Within PBEsol, tetragonal ordered Hf0.5Ti0.5Ag (space group P4mm, #99) is found to have a C13 of 112.9 GPa, a C33 of 166.8 GPa, a C44 of 87.79 GPa, a direction-averaged ωp of 4.133 eV, a free-carrier plasma energy in the ab plane of 4.373 eV and a Drude plasma energy ħω_p along the c axis of 3.605 eV. NaGaVO4 (space group I-4) was studied in PBEsol, where its C13 equals 35.86 GPa, its C33 equals 46.29 GPa, its C44 equals 21.43 GPa, its largest on-site spin moment equals 0.757 μB, its polycrystalline Poisson's ratio ν (Hill average) equals 0.333 and its polycrystalline longitudinal sound velocity equals 4.395 km/s.